Calculated properties

La5Ga2 (Ibam, #72), (010) surface plane, slab thickness = 15.0 Å / r2SCAN meta-GGA / density of states N(E) averaged over approximately EF ± 0.2 eV 1.209 states/eV per atom
NbW4S10 (Cm, #8), V(S)[0] (site 3 of 10), calculated in a cell of 30 atoms / rev-vdW-DF2 / density of states N(E) averaged over approximately EF ± 0.4 eV 0.278 states/eV per atom
Nb8Ni (I4/mmm, #139), (100) surface plane, slab thickness = 9.6 Å / r2SCAN+rVV10 / density of states N(E) averaged over approximately EF ± 0.2 eV 1.121 states/eV per atom
V16ON (Cmmm) / r2SCAN meta-GGA / calculated density 6.296 g/cm3 / average nearest-neighbor distance 2.197 angstrom / lattice parameter a 12.22 angstrom / b 12.34 angstrom / c-axis lattice parameter 2.956 angstrom / average distance from O to its 6 nearest neighbors 2.025 angstrom
Zr2TiN2 (C2/m, #12), (010) surface plane, slab thickness = 4.6 Å / r2SCAN meta-GGA / surface energy γ 1.68 J/m2
Ti6V2CN3 (Cm), Pb substituting for Ti (site 1 of 6), 1 in 18 / HSE06 hybrid DFT / density of states N(E) averaged over approximately EF ± 0.4 eV 0.428 states/eV per atom
FeIr2 (P-3m1) / r2SCAN meta-GGA / magnetization M 1.00 μB per atom
Mg2CuNiGe2 (Ibam), (010) surface, 12.3 Å film / HSE06 hybrid DFT / density of states N(E) averaged over approximately EF ± 0.2 eV 0.420 states/eV per atom